Calculated properties

Compound; Symmetry; Method; Result
MnSrNa₂Br₆; R3, No. 146; r2SCAN+U+rVV10; "electron density of states mass 0.23 m_e; effective density of conduction states at 300 K 2.7e+18 per cm³; distance to the next conduction band of its spin 1.67 eV; distance to the conduction bottom of the other spin 0.23 eV; hole mass 6.7 m_e; hole density of states mass 8.9 m_e"
C4H8Br4O2Sn; Pbcn; r2SCAN+rVV10; "electron density of states mass 1.1 m_e; effective density of conduction states at 300 K 2.9e+19 per cm³; distance to the next conduction band 0.00 eV; hole mass 4.3 m_e; hole density of states mass 9.4 m_e; effective density of valence states at 300 K 7.3e+20 per cm³"
ZnBi₂S₄; C2/m, No. 12; DFT (r2SCAN); "electron density of states mass 0.63 m_e; effective density of conduction states at 300 K 1.3e+19 per cm³; distance to the next conduction band 0.10 eV; hole mass 0.96 m_e; hole density of states mass 1.7 m_e; effective density of valence states at 300 K 5.4e+19 per cm³"
Ni₃CuLi₄O₈; C2/m, No. 12; r2SCAN+U; "electron density of states mass 5.9 m_e; effective density of conduction states at 300 K 3.6e+20 per cm³; distance to the next conduction band of its spin 0.12 eV; distance to the conduction bottom of the other spin 0.03 eV; hole mass 1.7 m_e; hole density of states mass 1.8 m_e"
Na₂NiN₆H₁₄; I4/m, No. 87; r2SCAN+rVV10; "electron density of states mass 0.54 m_e; effective density of conduction states at 300 K 9.9e+18 per cm³; distance to the next conduction band 0.28 eV; hole density of states mass 34 m_e; effective density of valence states at 300 K 5e+21 per cm³; distance to the next valence band 0.00 eV"
Fe₃CaSi₄O₁₂; C2, No. 5; r2SCAN+U; "electron density of states mass 1.2 m_e; effective density of conduction states at 300 K 3.2e+19 per cm³; distance to the next conduction band of its spin 0.05 eV; hole mass 36 m_e; hole density of states mass 15 m_e; effective density of valence states at 300 K 1.4e+21 per cm³"
Ba3Fe2Ta6O21; C2/c; r2SCAN+U; "electron density of states mass 2.5 m_e; effective density of conduction states at 300 K 9.7e+19 per cm³; distance to the next conduction band of its spin 0.13 eV; hole mass 4.3 m_e; hole density of states mass 5.0 m_e; effective density of valence states at 300 K 2.8e+20 per cm³"
CdMn3I8; R-3m; r2SCAN+U+rVV10; "electron density of states mass 0.41 m_e; effective density of conduction states at 300 K 6.6e+18 per cm³; distance to the next conduction band of its spin 0.39 eV; hole mass 2.0 m_e; hole density of states mass 5.2 m_e; effective density of valence states at 300 K 3e+20 per cm³"